Computed values

## hydroxylated α-cristobalite SiO<sub>2</sub>(101) (single silanols, 4.9 OH/nm²), band of the antisymmetric Ru-C stretch of C bonded to O and Ru (one mode per cell) at the reacting site before the step O-Ru(C5H5)(CO)2* + H2O → O-Ru(OH)(CO)2* + CpH (earlier: RuCpEt(CO)2 binds at O-H and loses Et as C2H6), 1.6 nm² cell
rev-vdW-DF2 results
remark: not checked against measurements
surface-normal component of the infrared intensity per cell: 1.0 km/mol